Computed values

antipolar o-HfO₂ (Pbca) with Ce substituted at 12.5% of the cation sites, lattice-matched to the polar phase's (001) plane under -2% biaxial strain, own minimum-energy orientation, cation disorder from a single Hf₂₈Ce₄O₆₄ SQS / r2SCAN+rVV10 / effective coordination number around Ce 6.8 / mean bond distance of Ce to its bonded neighbours 2.264 angstrom / effective coordination number around Hf 6.8 / mean bond distance of Hf to its bonded neighbours 2.138 angstrom / effective coordination number around O 3.4 / mean bond distance of O to its bonded neighbours 2.147 angstrom
Ce-doped polar orthorhombic ZrO₂ (Pca2₁) with Ce on 12.5% of cation sites, lattice-matched to the polar phase's (001) plane under -2% biaxial strain, own minimum-energy orientation, cation disorder from a single Zr₂₈Ce₄O₆₄ SQS / r2SCAN+rVV10 / effective coordination number around Ce 6.7 / mean bond distance of Ce to its bonded neighbours 2.269 angstrom / effective coordination number around Zr 6.7 / mean bond distance of Zr to its bonded neighbours 2.147 angstrom / effective coordination number around O 3.4 / mean bond distance of O to its bonded neighbours 2.157 angstrom